HSE06 hybrid DFT gives Ti3TeCl7 in P3m1 a calculated E_g (1L) of 2.34 eV.
r2SCAN+rVV10 predicts that UOBr2 in Cm has a calculated E_g (1L) of 0.60 eV.